Computed values

clean Cu(111) surface versus an a-SiO2 surface with 4.1 OH groups per nm², initial uptake of (cyclopentadienyl)tris(dimethylamido)hafnium after the inhibitor benzenethiol (100 Pa; a full layer wherever it stays), precursor at 10 Pa | transition-state theory on r2SCAN+rVV10 (no better than guessing on published processes) (remark: this method missed its lab check on sticking probabilities; first steps on ideal surfaces, not a film's selectivity; one patch of a glass that a learned potential made; the limits are for a further step that takes 1 s or no time; the slab has a lower form; this approach missed its lab check on selectivity; uptake on Cu(111) is rough) | lower limit of log10 r_uptake(Cu(111)) − log10 r_uptake(SiO2) at 150 °C -44.7 | lower limit of log10 r_uptake(Cu(111)) − log10 r_uptake(SiO2) at 250 °C -37.4 | lower limit of log10 r_uptake(Cu(111)) − log10 r_uptake(SiO2) at 350 °C -32.4 | upper limit of log10 of the uptake rate on Cu(111) over that on SiO2 at 150 °C -25.2 | upper limit of log10 of the uptake rate on Cu(111) over that on SiO2 at 250 °C -21.7 | upper limit of log10 of the uptake rate on Cu(111) over that on SiO2 at 350 °C -19.2